First-principles data

Within HSE06, As2S2Te in I4/mmm is found to have a theoretical band gap of 0.0 eV.